According to rSCAN, monoclinic BaSrHfZrO6 (C2/c) (remark: doubtful: it includes the strain energy of another functional's geometry) has a mixing enthalpy with respect to Cmcm BaSrHf2O6 and Cmcm BaSrZr2O6 of 0.369 meV/atom.